Computed values

Task: estimate the PBEsol+U result for CuKO (space group I4/mmm) (on the lattice of RbCuO).
Answer: electron effective mass 0.61 mₑ

Q: What does PBE+D3(BJ) give for Li2AgAl3O6 (space group C2/m) (-2.4% biaxial strain in the (001) plane)?
A: The electron effective mass is 0.47 mₑ.

Task: estimate the PBE result for Sr3Zr2O7 (space group I4/mmm).
Answer: electron effective mass 0.54 mₑ

Q: What does PBE give for Al$_4$CdMgO$_8$ (space group F$\bar{4}$3m)?
A: The electron effective mass is 0.33 mₑ.